Calculated properties

## Na3U2NpN6 (space group C2/m)
HSE06 hybrid DFT results
computed electronic band gap: 1.41 eV

## LaCuAu4Ga2 (space group R-3m)
r2SCAN meta-GGA results
computed electronic band gap: 0.00 eV

## AgSrSbTe3 (space group P21/m)
HSE06 hybrid DFT results
computed electronic band gap: 1.11 eV

## AlAg5Cl8 (space group I-4m2)
HSE06 hybrid DFT results
computed electronic band gap: 3.19 eV

## IrYP (space group P213)
r2SCAN meta-GGA results
computed electronic band gap: 0.00 eV

## AcNpO6H2 (space group P-1)
HSE06 hybrid DFT results
computed electronic band gap: 3.21 eV

## Ag2CdSnTe3S (space group Cm)
HSE06 hybrid DFT results
computed electronic band gap: 0.66 eV

## PdHg2KF8 (space group P-1)
r2SCAN meta-GGA results
computed electronic band gap: 1.65 eV

## CeB12H12 (space group P31c)
HSE06 hybrid DFT results
computed electronic band gap: 1.09 eV

## C6H8Cu2Mo3N6O10 (space group P-1)
HSE06 hybrid DFT results
computed electronic band gap: 2.71 eV

## Au5Ag5Mg2 (space group C2/m)
r2SCAN meta-GGA results
computed electronic band gap: 0.00 eV

## ScAuS2 (space group C2/c)
r2SCAN meta-GGA results
computed electronic band gap: 1.18 eV

## La3TlK4S8 (space group R-3m)
HSE06 hybrid DFT results
computed electronic band gap: 1.23 eV

## ScAgRb2I6 (space group Fm-3m)
r2SCAN+rVV10 results
computed electronic band gap: 2.47 eV

## Y3LuS4 (space group C2/m)
r2SCAN meta-GGA results
computed electronic band gap: 0.00 eV

## Ti4MnTe8 (space group R-3m)
r2SCAN+rVV10 results
computed electronic band gap: 0.00 eV